Simulation summary

Task: estimate the r2SCAN+rVV10 result for a Pca2_1 Hf0.5Zr0.5O2 (101) slab in vacuum (8 cation layers) (1 × (F⁻ adsorbate on the positive side, substitutional F at an O site on the negative side) per 37 Å² cell, Hf and Zr occupying alternate planes, polar along c) (remark: not checked against measurements; the k-mesh can miss a band edge).
Answer: bulk-referenced electron affinity (positive polarization face) 2.53 eV and bulk-based EA of the negatively polarized surface 3.04 eV

Task: estimate the r2SCAN+rVV10 result for an m-HfO2 (111) slab in vacuum (P21/c, 5 cation layers) (with 4 adsorbed HF per face in a 49 Å² surface unit cell) (remark: not checked against measurements; sensitive to the arrangement of H; the k-mesh can miss a band edge).
Answer: bulk-referenced electron affinity (average of the two surfaces) 3.29 eV